Compound, Space group, Functional, Result
La₃FeO₆, No. 146, DFT-PBEsol, K0 111 GPa
SrAg₂, No. 74, MS2, average DOS within approximately ±0.4 eV of the Fermi level 0.383 states/eV per atom